[HSE06 hybrid DFT] 2H-aluminium nitride, (Si_Al–Si_Al) defect complex, lowest formation energy configuration for each q (remark: not checked against measurements): ΔE^f (q = 0, hydrostatic, ΔV/V0 = -1.5%) = 12 meV, ΔE^f (q = 0, hydrostatic, ΔV/V0 = +1.5%) = -16 meV, ΔE_form (-2% biaxial strain, (001) plane, q = 0) = -118 meV, ΔE_form (+2% biaxial strain, (001) plane, q = 0) = 44 meV, formation enthalpy change of the defect in charge state 0 with uniaxial loading along [100] to -1% strain, preferred orientation = -64 meV, formation enthalpy change of the defect in charge state 0 with uniaxial loading along [100] to +1% strain, preferred orientation = -13 meV
[HSE06 hybrid DFT] beta-trisilicon tetranitride, Nb_Si, lowest formation energy configuration for each q (remark: not checked against measurements): ΔE_form at ε_vol = -1.5% (hydrostatic), q = +1, EF at VBM = 216 meV, ΔE_form at ε_vol = +1.5% (hydrostatic), q = +1, EF at VBM = -212 meV, change in defect formation energy at -2% biaxial strain in the (001) plane for charge state +1, with the Fermi level at the VBM = 337 meV, change in defect formation energy at +2% biaxial strain in the (001) plane for charge state +1, with the Fermi level at the VBM = -386 meV, formation enthalpy change of the defect in charge state +1 with uniaxial loading along [100] to -1% strain, preferred orientation, Fermi energy at the valence-band edge = 21 meV, formation enthalpy change of the defect in charge state +1 with uniaxial loading along [100] to +1% strain, preferred orientation, Fermi energy at the valence-band edge = -94 meV
[RPBE] fcc nickel, Mg_Ni (remark: this method missed its lab check): ΔEf at a hydrostatic volume change ΔV/V0 = -1.5% = 82 meV, ΔEf at a hydrostatic volume change ΔV/V0 = +1.5% = -82 meV, formation energy shift under -2% in-plane biaxial strain on (111) = 160 meV, formation energy shift under +2% in-plane biaxial strain on (111) = -152 meV, ΔE^f (σ ∥ [100], ε = -1%) = 15 meV, ΔE^f (σ ∥ [100], ε = +1%) = -16 meV
[HSE06 hybrid DFT] diamond cubic elemental silicon, (B_Si–Al_Si) defect complex, lowest formation energy configuration for each q: ΔE_form at ε_vol = -1.5% (hydrostatic), q = -1, EF at VBM = -113 meV, ΔE_form at ε_vol = +1.5% (hydrostatic), q = -1, EF at VBM = 104 meV, formation energy shift for q = -1 at EF = EV under -2% in-plane biaxial strain on (001), energetically preferred orientation = -327 meV, formation energy shift for q = -1 at EF = EV under +2% in-plane biaxial strain on (001), energetically preferred orientation = -26 meV, formation enthalpy change of the defect in charge state -1 with uniaxial loading along [110] to -1% strain, preferred orientation, Fermi energy at the valence-band edge = -144 meV, formation enthalpy change of the defect in charge state -1 with uniaxial loading along [110] to +1% strain, preferred orientation, Fermi energy at the valence-band edge = -16 meV
[HSE06 hybrid DFT] β-gallium sesquioxide, (H_i–V_Ga) defect complex, lowest formation energy configuration for each q (remark: the supercell may bias an open shell's anisotropy; not checked against measurements): ΔE_form at ε_vol = -1.5% (hydrostatic), q = -1, EF at VBM = -52 meV, ΔE_form at ε_vol = +1.5% (hydrostatic), q = -1, EF at VBM = 36 meV, change in defect formation energy at -2% biaxial strain in the (001) plane for charge state -1, with the Fermi level at the VBM = -312 meV, change in defect formation energy at +2% biaxial strain in the (001) plane for charge state -1, with the Fermi level at the VBM = 188 meV, change in defect formation energy at -1% strain under uniaxial stress along [100], charge state -1, Fermi level at the VBM = -1 meV, change in defect formation energy at +1% strain under uniaxial stress along [100], charge state -1, Fermi level at the VBM = 0 meV
[HSE06 hybrid DFT] c-diindium trioxide, Sc_In, lowest formation energy configuration for each q (remark: not checked against measurements): ΔE^f (q = 0, hydrostatic, ΔV/V0 = -1.5%) = -45 meV, ΔE^f (q = 0, hydrostatic, ΔV/V0 = +1.5%) = 43 meV, ΔEf at -2% biaxial strain in the (001) plane, lowest-energy defect orientation, q = 0 = -67 meV, ΔEf at +2% biaxial strain in the (001) plane, lowest-energy defect orientation, q = 0 = 51 meV, formation enthalpy change of the defect in charge state 0 with uniaxial loading along [110] to -1% strain, preferred orientation = -12 meV, formation enthalpy change of the defect in charge state 0 with uniaxial loading along [110] to +1% strain, preferred orientation = 8 meV
[HSE06 hybrid DFT] α-gallium mononitride, Zn_Ga, lowest formation energy configuration for each q (remark: not checked against measurements): ΔE^f (q = 0, hydrostatic, ΔV/V0 = -1.5%) = 39 meV, ΔE^f (q = 0, hydrostatic, ΔV/V0 = +1.5%) = -44 meV, ΔE_form (-2% biaxial strain, (001) plane, q = 0) = 2 meV, ΔE_form (+2% biaxial strain, (001) plane, q = 0) = -80 meV, formation enthalpy change of the defect in charge state 0 with uniaxial loading along [100] to -1% strain, preferred orientation = -19 meV, formation enthalpy change of the defect in charge state 0 with uniaxial loading along [100] to +1% strain, preferred orientation = -36 meV
[DFT (PBEsol)] CsCl-type ruthenium monoaluminide, Cu_Al (remark: not checked against measurements): ΔEf at a hydrostatic volume change ΔV/V0 = -1.5% = -31 meV, ΔEf at a hydrostatic volume change ΔV/V0 = +1.5% = 30 meV, formation energy shift under -2% in-plane biaxial strain on (001) = -58 meV, formation energy shift under +2% in-plane biaxial strain on (001) = 29 meV, ΔE^f (σ ∥ [100], ε = -1%) = -9 meV, ΔE^f (σ ∥ [100], ε = +1%) = 6 meV
[HSE06 hybrid DFT] θ-aluminum(III) oxide (No. 12), V_O, lowest formation energy configuration for each q (remark: not checked against measurements): ΔE_form at ε_vol = -1.5% (hydrostatic), q = +2, EF at VBM = 31 meV, ΔE_form at ε_vol = +1.5% (hydrostatic), q = +2, EF at VBM = -42 meV, change in defect formation energy at -2% biaxial strain in the (001) plane for charge state +2, with the Fermi level at the VBM = -195 meV, change in defect formation energy at +2% biaxial strain in the (001) plane for charge state +2, with the Fermi level at the VBM = 82 meV, change in defect formation energy at -1% strain under uniaxial stress along [100], charge state +2, Fermi level at the VBM = -49 meV, change in defect formation energy at +1% strain under uniaxial stress along [100], charge state +2, Fermi level at the VBM = 37 meV
[HSE06 hybrid DFT] monoclinic hafnium(IV) oxide, Fe_Hf, lowest formation energy configuration for each q (remark: the supercell may bias an open shell's anisotropy; not checked against measurements): ΔE_form at ε_vol = -1.5% (hydrostatic), q = -2, EF at VBM = 75 meV, ΔE_form at ε_vol = +1.5% (hydrostatic), q = -2, EF at VBM = -49 meV, change in defect formation energy at -2% biaxial strain in the (001) plane for charge state -2, with the Fermi level at the VBM = 208 meV, change in defect formation energy at +2% biaxial strain in the (001) plane for charge state -2, with the Fermi level at the VBM = -176 meV, change in defect formation energy at -1% strain under uniaxial stress along [100], charge state -2, Fermi level at the VBM = 93 meV, change in defect formation energy at +1% strain under uniaxial stress along [100], charge state -2, Fermi level at the VBM = -94 meV
[DFT (PBEsol)] rock-salt titanium(III) nitride, Ru_Ti (remark: not checked against measurements): ΔEf at a hydrostatic volume change ΔV/V0 = -1.5% = 17 meV, ΔEf at a hydrostatic volume change ΔV/V0 = +1.5% = -16 meV, formation energy shift under -2% in-plane biaxial strain on (001) = 44 meV, formation energy shift under +2% in-plane biaxial strain on (001) = -26 meV, ΔE^f (σ ∥ [100], ε = -1%) = 9 meV, ΔE^f (σ ∥ [100], ε = +1%) = -6 meV
[HSE06 hybrid DFT] baddeleyite (zirconium(IV) oxide), (N_O–C_O) defect complex, lowest formation energy configuration for each q (remark: not checked against measurements): ΔE_form at ε_vol = -1.5% (hydrostatic), q = +1, EF at VBM = 26 meV, ΔE_form at ε_vol = +1.5% (hydrostatic), q = +1, EF at VBM = -41 meV, change in defect formation energy at -2% biaxial strain in the (001) plane for charge state +1, with the Fermi level at the VBM = -128 meV, change in defect formation energy at +2% biaxial strain in the (001) plane for charge state +1, with the Fermi level at the VBM = 65 meV, change in defect formation energy at -1% strain under uniaxial stress along [100], charge state +1, Fermi level at the VBM = 7 meV, change in defect formation energy at +1% strain under uniaxial stress along [100], charge state +1, Fermi level at the VBM = -11 meV
[DFT (PBEsol)] α-titanium, Re_Ti (remark: this method missed its lab check): ΔEf at a hydrostatic volume change ΔV/V0 = -1.5% = -42 meV, ΔEf at a hydrostatic volume change ΔV/V0 = +1.5% = 42 meV, formation energy shift under -2% in-plane biaxial strain on (001) = -53 meV, formation energy shift under +2% in-plane biaxial strain on (001) = 2 meV, ΔE_form (-1% strain, uniaxial stress ∥ [100], most stable orientation) = -67 meV, ΔE_form (+1% strain, uniaxial stress ∥ [100], most stable orientation) = -108 meV
[HSE06 hybrid DFT] 4H-carborundum, Y_Si, lowest formation energy configuration for each q (remark: not checked against measurements): ΔE_form at ε_vol = -1.5% (hydrostatic), q = -1, EF at VBM = 327 meV, ΔE_form at ε_vol = +1.5% (hydrostatic), q = -1, EF at VBM = -319 meV, change in defect formation energy at -2% biaxial strain in the (001) plane for charge state -1, with the Fermi level at the VBM = 785 meV, change in defect formation energy at +2% biaxial strain in the (001) plane for charge state -1, with the Fermi level at the VBM = -987 meV, formation enthalpy change of the defect in charge state -1 with uniaxial loading along [100] to -1% strain, preferred orientation, Fermi energy at the valence-band edge = 102 meV, formation enthalpy change of the defect in charge state -1 with uniaxial loading along [100] to +1% strain, preferred orientation, Fermi energy at the valence-band edge = -217 meV
[DFT (PBEsol)] L12 scandium trialuminide, Sb_Al (remark: not checked against measurements): ΔEf at a hydrostatic volume change ΔV/V0 = -1.5% = 67 meV, ΔEf at a hydrostatic volume change ΔV/V0 = +1.5% = -66 meV, formation energy shift under -2% in-plane biaxial strain on (001), energetically preferred orientation = 126 meV, formation energy shift under +2% in-plane biaxial strain on (001), energetically preferred orientation = -154 meV, ΔE_form (-1% strain, uniaxial stress ∥ [100], most stable orientation) = 26 meV, ΔE_form (+1% strain, uniaxial stress ∥ [100], most stable orientation) = -33 meV
[HSE06 hybrid DFT] wurtzite BeO (P63mc), B on Be's site, in its lowest form at each charge (remark: not checked against measurements): ΔE_form at ε_vol = -1.5% (hydrostatic), q = -1, EF at VBM = 116 meV, ΔE_form at ε_vol = +1.5% (hydrostatic), q = -1, EF at VBM = -117 meV, change in defect formation energy at -2% biaxial strain in the (001) plane for charge state -1, with the Fermi level at the VBM = 240 meV, change in defect formation energy at +2% biaxial strain in the (001) plane for charge state -1, with the Fermi level at the VBM = -405 meV, formation enthalpy change of the defect in charge state -1 with uniaxial loading along [100] to -1% strain, preferred orientation, Fermi energy at the valence-band edge = -14 meV, formation enthalpy change of the defect in charge state -1 with uniaxial loading along [100] to +1% strain, preferred orientation, Fermi energy at the valence-band edge = -110 meV